## Sr₄SbBiO [I4mm]
mBEEF results
formation energy: -1.67 eV per atom